rev-vdW-DF2 gives the reaction Ta(NH2)F2* → Ta(HF)(NH)F* on N-terminated ε-TaN(10-11) (remark: this method puts whole depositions too far uphill) a reaction energy with each species adsorbed separately of 1.60 eV.
RPBE//rev-vdW-DF2 gives the elementary step CH2CNC* + * → CH2C* + CN* on Ir(111) (remark: not checked against measurements) a reaction energy with each species adsorbed separately of -0.57 eV.
rev-vdW-DF2//r2SCAN+rVV10 predicts that the reaction toluidine → C7H8N* + H* (by N-H scission; toluidine = p-toluidine) on clean (0001) facet of Ru (lateral cell area: 1.01 nm²) (remark: not checked against measurements) has an E(adsorbed products) − E(separated reactants), with the surface annealed of -3.12 eV.
r2SCAN on r2SCAN+rVV10 geometries gives the reaction Si-H + H2 → Si-H + H2 of one molecule with one Si-H bond in non-crystalline SiCN hydrogenated to 39 at.% H (cell formula Si36N22C28H54) (lowest among the bonds of this kind examined) (remark: the same calculation in r2SCAN+rVV10 missed its lab check on reaction energies; the glass is a bond-switching model; an exchange, so it measures only a rearrangement of the glass) a reaction energy (relative to the gas-phase molecule and pristine glass, by-product in the gas phase, negative if exothermic) of -0.39 eV.
RPBE//rev-vdW-DF2 gives SiClI2* dissociation into SiClI* and I* on the Si-terminated C49-TiSi2(021) surface (a < c < b) (remark: not checked against measurements; the surface itself rearranges; an adsorbate has partly split) a reaction energy with each species adsorbed separately of -1.01 eV.
optB88-vdW//rev-vdW-DF2 predicts that C6* (chain) → CCCCC* + C* on Si-terminated TaSi2(10-12) (chain-C6: a chain of bare carbon atoms) (remark: not checked against measurements; the surface itself rearranges) has a reaction energy with each species adsorbed separately of 0.89 eV.
rev-vdW-DF2 gives the elementary step CH2NH2* + * → CH2* + NH2* on Rh(111) (remark: not checked against measurements) a reaction energy with each species adsorbed separately of 0.06 eV.
RPBE//rev-vdW-DF2 gives the bond-breaking step that turns adsorbed CH3CH2CHC into adsorbed CH3CHCHC plus hydrogen adatom on Ni/Si-terminated NiSi(111) (remark: not checked against measurements) a reaction energy with each species adsorbed separately of 0.19 eV.